Computed values

Formula & Symmetry & Case & Theory & Remark & Result \\
\hline
fcc Cu & - & $\mathrm{Vac_{Cu}}$-mediated $\mathrm{Cr_{Cu}}$ diffusion, path: the lowest for long-range travel & RPBE & a rival form or path lies close; the same calculation in PBEsol missed its lab check & volume of migration, defined as +∂E$_m$/∂p 1.8 Å3; dE_m/dε for in-plane biaxial strain, (111) plane (ε > 0 in tension, min. over orientations) -21 meV/%; highest slope of migration energy vs. tensile biaxial strain in the (111) plane among hop orientations -16 meV/%; minimum strain derivative of the migration barrier over orientations, uniaxial stress along [100] (tensile strain positive) -55 meV/%; (∂E$_m$/∂ε)_max over orientations, uniaxial stress along [100], tension positive 30 meV/% \\
face-centered cubic Ir & - & $\mathrm{Vac_{Ir}}$-mediated $\mathrm{Re_{Ir}}$ diffusion, path: the lowest for long-range travel & DFT-r2SCAN & a rival form or path lies close; the same calculation in PBEsol missed its lab check & volume of migration, defined as +∂E$_m$/∂p 3.9 Å3; dE_m/dε for in-plane biaxial strain, (111) plane (ε > 0 in tension, min. over orientations) -167 meV/%; highest slope of migration energy vs. tensile biaxial strain in the (111) plane among hop orientations -107 meV/%; minimum strain derivative of the migration barrier over orientations, uniaxial stress along [100] (tensile strain positive) -194 meV/%; (∂E$_m$/∂ε)_max over orientations, uniaxial stress along [100], tension positive 36 meV/% \\
diamond cubic Si & Fd-3m & He migration by the interstitial mechanism, path: the lowest for long-range travel, charge 0 & DFT-HSE06 & the same calculation in r2SCAN missed its lab check & volume of migration, defined as +∂E$_m$/∂p 1.9 Å3; strain derivative of the migration barrier for biaxial strain in the (001) plane (tensile positive) -15 meV/%; minimum strain derivative of the migration barrier over orientations, uniaxial stress along [110] (tensile strain positive) -28 meV/%; (∂E$_m$/∂ε)_max over orientations, uniaxial stress along [110], tension positive 15 meV/% \\
HfZrO4 & Pc & Cu migration by the interstitial mechanism, an ordered alloy, path: the lowest for long-range travel along one line, charge +2 & DFT-HSE06 & a rival form or path lies close; not checked against measurements & volume of migration, defined as +∂E$_m$/∂p 2.2 Å3 \\
rhombohedral LaAlO$_3$ & R$\bar{3}$c & diffusion of interstitial copper, path: the lowest for long-range travel, charge +1 & DFT-HSE06 & rough, as the host's stress is far from linear; a rival form or path lies close; an unconfirmed saddle; not checked against measurements & volume of migration, defined as +∂E$_m$/∂p 4.0 Å3; strain derivative of the migration barrier for biaxial strain in the (001) plane (tensile positive) -20 meV/%; minimum strain derivative of the migration barrier over orientations, uniaxial stress along [100] (tensile strain positive) -24 meV/%; (∂E$_m$/∂ε)_max over orientations, uniaxial stress along [100], tension positive 26 meV/% \\
bixbyite In$_2$O$_3$ & - & $\mathrm{Vac_{O}}$-mediated $\mathrm{N_{O}}$ diffusion, path: the lowest for long-range travel, charge +1 & DFT-r2SCAN & a rival form or path lies close; not checked against measurements & volume of migration, defined as +∂E$_m$/∂p 4.2 Å3; dE_m/dε for in-plane biaxial strain, (001) plane (ε > 0 in tension, min. over orientations) -103 meV/%; highest slope of migration energy vs. tensile biaxial strain in the (001) plane among hop orientations -4 meV/%; minimum strain derivative of the migration barrier over orientations, uniaxial stress along [110] (tensile strain positive) -62 meV/%; (∂E$_m$/∂ε)_max over orientations, uniaxial stress along [110], tension positive 8 meV/% \\
zinc-blende GaAs & - & diffusion of interstitial tin, path: the lowest for long-range travel, charge +2 & DFT-r2SCAN & a rival form or path lies close; this method missed its lab check & volume of migration, defined as +∂E$_m$/∂p -0.8 Å3; dE_m/dε for in-plane biaxial strain, (001) plane (ε > 0 in tension, min. over orientations) -16 meV/%; highest slope of migration energy vs. tensile biaxial strain in the (001) plane among hop orientations 45 meV/%; minimum strain derivative of the migration barrier over orientations, uniaxial stress along [110] (tensile strain positive) -15 meV/%; (∂E$_m$/∂ε)_max over orientations, uniaxial stress along [110], tension positive 37 meV/% \\
diamond-cubic Ge & Fd$\bar{3}$m & $\mathrm{Vac_{Ge}}$-mediated $\mathrm{Se_{Ge}}$ diffusion, path: the lowest for long-range travel, charge -2 & DFT-r2SCAN & this method missed its lab check & volume of migration, defined as +∂E$_m$/∂p -2.9 Å3; dE_m/dε for in-plane biaxial strain, (001) plane (ε > 0 in tension, min. over orientations) 10 meV/%; highest slope of migration energy vs. tensile biaxial strain in the (001) plane among hop orientations 24 meV/%; minimum strain derivative of the migration barrier over orientations, uniaxial stress along [110] (tensile strain positive) -22 meV/%; (∂E$_m$/∂ε)_max over orientations, uniaxial stress along [110], tension positive 38 meV/% \\
wurtzite GaN & P6$_3$mc & diffusion of interstitial magnesium, path: the lowest for long-range travel, charge +2 & DFT-HSE06 & a rival form or path lies close; not checked against measurements & volume of migration, defined as +∂E$_m$/∂p 5.2 Å3; strain derivative of the migration barrier for biaxial strain in the (001) plane (tensile positive) -176 meV/%; strain sensitivity of the diffusion (migration) barrier, ∂E$_m$/∂ε, uniaxial stress along [100], tension positive -60 meV/% \\
zircon (ZrSiO$_4$) & - & diffusion of interstitial arsenic, path: the lowest for long-range travel along one line, charge -1 & DFT-r2SCAN & a rival form or path lies close; not checked against measurements & volume of migration, defined as +∂E$_m$/∂p 2.2 Å3; strain derivative of the migration barrier for biaxial strain in the (001) plane (tensile positive) -69 meV/%; strain sensitivity of the diffusion (migration) barrier, ∂E$_m$/∂ε, uniaxial stress along [100], tension positive -33 meV/% \\
beta-Ga2O3 & C2/m & F migration by the vacancy mechanism, path: the lowest for long-range travel along one line, on O's site, paired with a vacancy of O, charge +1 & DFT-PBEsol & a rival form or path lies close; not checked against measurements & volume of migration, defined as +∂E$_m$/∂p 5.4 Å3; strain derivative of the migration barrier for biaxial strain in the (001) plane (tensile positive) -124 meV/%; strain sensitivity of the diffusion (migration) barrier, ∂E$_m$/∂ε, uniaxial stress along [100], tension positive 101 meV/% \\
HfO2 & Pca21 & H migration by the interstitial mechanism, path: the lowest for long-range travel along one line, charge +1 & DD-r²SCAN & a rival form or path lies close; not checked against measurements & volume of migration, defined as +∂E$_m$/∂p 0.4 Å3; strain derivative of the migration barrier for biaxial strain in the (001) plane (tensile positive) -46 meV/%; strain sensitivity of the diffusion (migration) barrier, ∂E$_m$/∂ε, uniaxial stress along [100], tension positive -15 meV/% \\
wurtzite AlN & P63mc & Y migration by the vacancy mechanism, path: the lowest for long-range travel within one plane, on Al's site, paired with a vacancy of Al, charge -3 & DFT-PBEsol & a rival form or path lies close; not checked against measurements & volume of migration, defined as +∂E$_m$/∂p 0.0 Å3; strain derivative of the migration barrier for biaxial strain in the (001) plane (tensile positive) 199 meV/%; minimum strain derivative of the migration barrier over orientations, uniaxial stress along [100] (tensile strain positive) 8 meV/%; (∂E$_m$/∂ε)_max over orientations, uniaxial stress along [100], tension positive 170 meV/% \\
Al & Fm$\bar{3}$m & $\mathrm{Vac_{Al}}$-mediated $\mathrm{In_{Al}}$ diffusion, path: the lowest for long-range travel & DFT-PBEsol & this method missed its lab check & volume of migration, defined as +∂E$_m$/∂p 3.7 Å3; dE_m/dε for in-plane biaxial strain, (111) plane (ε > 0 in tension, min. over orientations) -27 meV/%; highest slope of migration energy vs. tensile biaxial strain in the (111) plane among hop orientations -16 meV/%; minimum strain derivative of the migration barrier over orientations, uniaxial stress along [100] (tensile strain positive) -46 meV/%; (∂E$_m$/∂ε)_max over orientations, uniaxial stress along [100], tension positive 22 meV/% \\
MnP-type NiSi & - & $\mathrm{Vac_{Ni}}$-mediated $\mathrm{Ag_{Ni}}$ diffusion, path: the lowest for long-range travel & DFT-r2SCAN & a rival form or path lies close; not checked against measurements & volume of migration, defined as +∂E$_m$/∂p 4.8 Å3; strain derivative of the migration barrier for biaxial strain in the (001) plane (tensile positive) -20 meV/%; strain sensitivity of the diffusion (migration) barrier, ∂E$_m$/∂ε, uniaxial stress along [100], tension positive 13 meV/% \\
ZB InP & - & $\mathrm{Vac_{In}}$-mediated $\mathrm{Si_{In}}$ diffusion, path: the lowest for long-range travel, charge -2 & DFT-PBEsol & the same calculation in r2SCAN missed its lab check & volume of migration, defined as +∂E$_m$/∂p -3.1 Å3; dE_m/dε for in-plane biaxial strain, (001) plane (ε > 0 in tension, min. over orientations) -47 meV/%; highest slope of migration energy vs. tensile biaxial strain in the (001) plane among hop orientations 129 meV/%; minimum strain derivative of the migration barrier over orientations, uniaxial stress along [110] (tensile strain positive) -23 meV/%; (∂E$_m$/∂ε)_max over orientations, uniaxial stress along [110], tension positive 69 meV/% \\